Computed values

Q: What does rev-vdW-DF2 give for Al(N(CH3)2)3 adsorbed on Al/Ni-terminated NiAl(110) precovered with 2.4 Me-amd per nm² (1.64 nm² cell, Me-amd: N,N'-dimethylacetamidinate)?
A: The shortest adsorbate-to-substrate Al–Ni bond distance is 2.40 angstrom, the nearest-neighbor distance from adsorbate Al to surface Al is 2.90 angstrom, the shortest adsorbate-to-substrate N–Al bond distance is 2.05 angstrom, the maximum Al-N bond length within the adsorbate is 1.99 angstrom and the maximum C-N bond length within the adsorbate is 1.48 angstrom.